| crystal | space group | system | functional | result | observed |
|---|---|---|---|---|---|
| AlBP2 | P-4m2 | - | PBEsol | transverse sound velocity vt of the polycrystalline aggregate 5.319 km/s; ΘD (elastic) 700.8 K | - |
| tetragonal CaLa | P4/mmm | - | PBEsol | transverse sound velocity vt of the polycrystalline aggregate 1.724 km/s; ΘD (elastic) 171.7 K | - |
| ScAlN2 | P-4m2 | -0.8% biaxial strain in the (001) plane | PBEsol | transverse sound velocity vt of the polycrystalline aggregate 4.075 km/s; ΘD (elastic) 592.9 K | - |
| tetragonal BaPbF4 | P4/mmm | - | PBEsol | transverse sound velocity vt of the polycrystalline aggregate 1.959 km/s; ΘD (elastic) 249.4 K | - |
| cristobalite-type BAsO4 | - | +1% (001) biaxial strain | PBEsol | transverse sound velocity vt of the polycrystalline aggregate 3.394 km/s; ΘD (elastic) 489.9 K | - |
| cubic Sr4Te3S | Pm-3m | - | PET-OMAD-S (machine-learned potential) | transverse sound velocity vt of the polycrystalline aggregate 2.244 km/s; ΘD (elastic) 229.7 K | - |
| diamond-cubic Ge | Fd-3m | +0.75% biaxial strain in the (001) plane | PBEsol | transverse sound velocity vt of the polycrystalline aggregate 3.007 km/s; ΘD (elastic) 347.7 K | unstrained Ge (Fd-3m): transverse speed of sound 3.1 km/s (293 K); unstrained Ge (diamond, Fd-3m): Debye temperature 370 K |
| tetragonal GaB2P3 | I-4m2 | - | PBEsol | transverse sound velocity vt of the polycrystalline aggregate 5.280 km/s; ΘD (elastic) 718.5 K | - |
| trigonal Y3MgTl2 | P-3m1 | - | PET-OMAD-S (machine-learned potential) | transverse sound velocity vt of the polycrystalline aggregate 1.862 km/s; ΘD (elastic) 209.1 K | - |
| cubic Zr3InN4 | Pm-3m | - | PET-OMAD-S (machine-learned potential) | transverse sound velocity vt of the polycrystalline aggregate 3.889 km/s; ΘD (elastic) 562.1 K | - |
| monoclinic LaYNb2O8 | C2 | - | PBEsol | transverse sound velocity vt of the polycrystalline aggregate 3.235 km/s; ΘD (elastic) 460.5 K; hole conductivity effective mass (directional harmonic mean) 1.759 m_0 | - |
| orthorhombic SnW3O8 | Immm | - | PBEsol | transverse sound velocity vt of the polycrystalline aggregate 3.085 km/s; ΘD (elastic) 455.7 K | - |
| cubic Na8S3O | Pm-3m | - | PBEsol | transverse sound velocity vt of the polycrystalline aggregate 2.996 km/s; ΘD (elastic) 361.4 K | - |
| CuAu-type InGaP2 | - | +3% (001) biaxial strain | PBEsol | transverse sound velocity vt of the polycrystalline aggregate 2.971 km/s; ΘD (elastic) 344.4 K | - |
| cubic Li4Br3Cl | Pm-3m | - | PBEsol | transverse sound velocity vt of the polycrystalline aggregate 2.452 km/s; ΘD (elastic) 303.2 K | - |
| Na4Mg3ZnAs4 | I-42m | - | PBEsol | transverse sound velocity vt of the polycrystalline aggregate 2.571 km/s; ΘD (elastic) 303.2 K | - |